| formula | symmetry | system | method | remark | indium-115 isotropic HFC constant [MHz] | b(¹¹⁵In) (A∥ = a + 2b) [MHz] |
|---|---|---|---|---|---|---|
| InGaZnO4 | P2/m | Zn on Ga's site next to Zn on Ga's site, Ga and Zn ordered in rows, charge 0, spin 1, about C2h symmetry, nucleus: In with 6 O at 2.16 to 2.21 Å, 3.27 Å from the atom with the most spin, mean of 2 alike | r2SCAN on HSE06 geometries | the isotropic part lacks core polarization | -14.8 | -0.09 |
| bixbyite indium sesquioxide | Ia-3, #206 | copper-on-indium substitution, charge 0, spin 1, on the In site with 6 O at a mean 2.18 Å, about S6 symmetry, nucleus: In with 6 O at 2.14 to 2.23 Å, 6.36 Å from the atom with the most spin, mean of 6 alike | DD-PBE0 on HSE06 geometries | the isotropic part lacks core polarization | -1.29 | 0.06 |